Computed values

With r2SCAN, we obtain for a neutral Hf-on-Sc antisite in ScHfPt6 in P4/mmm (32-atom cell, from the pure elements) an energy of formation of -0.11 eV.
With HSE06+D3, we obtain for a sheet of SnSe2 in R-3m (5 layers) a calculated direct band gap of 1.531 eV. Experiment gives bulk SnSe2 (CdI2 type (C6), P-3m1) a smallest direct gap of 1.62 eV (direct transition, optical absorption).